Calculated properties

We ran r²SCAN with HSE06 band edges on Be incorporated on the Al sublattice in CaFe2O4-type MgAl2O4 (4c site (0.09, 0.25, 0.9)) (remark: further charges may be stable) and found that its emission width at 300 K (electron capture at charge 0) is 0.90 eV.

We ran DD-RSH-CAM on an interstitial H atom in Bi2Ge3O9 (space group #176) and found that its transition level above valence band (+1/-1) is 4.53 eV and its transition level below conduction band (+1/-1) is 1.37 eV.

We ran r2SCAN on the (111) surface plane of half-Heusler MgNiSb (Sb-terminated, with Ni beneath and, on the other side, Mg-terminated, with Ni beneath) and found that its mean surface energy is 1.09 J/m² and its mean tensile surface stress averaged over directions is -0.2 N/m.

When the (100) surface of LiRuIn2 (space group Fm-3m) (ending in LiRu over 2 In) is calculated with r2SCAN, the work function is 3.50 eV.

When a Ga antisite on the As site in GaAs (in the growth limit that most favours this defect) is calculated with r²SCAN with HSE06 band edges (remark: further charges may be stable), the formation energy with Fermi level at valence band top (charge 0) is 1.45 eV, the formation energy with Fermi level at valence band top (charge -1) is 1.95 eV and the formation energy with Fermi level at valence band top (charge -2) is 2.82 eV.

We ran HSE06 on the (110) surface plane of TiMnIrGe (space group #216) (TiMnIrGe-terminated, with TiMnIrGe beneath, from the bulk band edges) and found that its ionization potential is 4.24 eV.

We ran r²SCAN+rVV10 on santite (KB5O6(OH)4·2H2O) and found that its formation energy is -1.91 eV/atom.

When the (001) surface plane of wolframite-type InVO4 (space group #13) (O-terminated, with O beneath) is calculated with r2SCAN, the surface energy is 1.05 J/m2.

When migration of the Ta interstitial in GaN (q=+3) is calculated with HSE06 (remark: In r2SCAN a form with the displaced host atom further from the guest, or the host further rearranged, lies up to 0.2 eV below the lowest compact form), the migration barrier (within the (0 0 1) plane) is 1.40 eV.

When a Ga monovacancy in chalcopyrite AgGaSe2 (in the growth limit that most favours this defect) is calculated with r²SCAN+rVV10 with HSE06 band edges (remark: further charges may be stable), the formation energy with Fermi level in mid gap is 1.68 eV.

When a dilute solid solution of selenium in monoclinic Cu6Sn5 is calculated with r2SCAN (remark: it replaces Sn), the heat of solution at saturation is 0.92 eV and the change of volume is -1.3 Å³ per solute atom.

When the (01-12) surface of MgHfO3 (space group R-3) (ending in 2 O over MgHf) is calculated with r2SCAN, the filled surface states above valence top is 0.66 eV, the empty surface states below conduction bottom is 0.56 eV and the tensile surface stress averaged over directions is -0.3 N/m.

When the (001) surface plane of Mg4W2O9 (space group #15) (Mg-terminated, with 3 O beneath) is calculated with r²SCAN+U, the calculated gap at face is 1.45 eV.

We ran r²SCAN+rVV10 with HSE06 band edges on an In antisite on the Ag site in Ag2In2Te3S (space group #5) (remark: further charges may be stable) and found that its zero phonon line (hole capture at charge 0) is 0.80 eV, its relaxation energy (hole capture at charge 0) is 0.29 eV, its mean phonon energy (hole capture at charge 0) is 14 meV, its classical barrier to nonradiative capture (hole capture at charge 0) is 0.22 eV, its emission peak if radiative (hole capture at charge 0) is 0.51 eV and its emission width at 300 K (hole capture at charge 0) is 0.29 eV.

We ran r²SCAN+rVV10 with HSE06 band edges on a N monovacancy in C9H5N3 (space group #14) (Wyckoff position 4e at (0.38, 0.04, 0.66)) and found that its transition level above valence band (+1/0) is 0.03 eV, its transition level below conduction band (+1/0) is 3.10 eV, its transition level above valence band (0/-1) is 2.14 eV and its transition level below conduction band (0/-1) is 0.98 eV.

We ran PBE0 on O incorporated on the N sublattice neighboring Ca incorporated on the Al sublattice in AlN and found that its transition level above valence band (+1/0) is 0.89 eV.